DFT results

Crystal & Case & Functional & Smallest C-Ru-allyl angle [degrees] & Largest C-Ru-allyl angle [degrees] & Cl-Ru-allyl angle [degrees] \\
\hline
gaseous Ru(allyl)Cl(CO)2⁻ & doublet, anion of: (allyl)dicarbonylchlororuthenium & ωB97X-D3(BJ) & 100 & 134 & 95 \\